Ru (space group Fm-3m), in hydrostatic tension by DFT (PBEsol) (remark: not checked against measurements; in r2SCAN an instability sets in before the peak) -> theoretical strength in hydrostatic tension at the first true-stress peak 50.3 GPa, nominal mean linear strain at the stress peak 14 %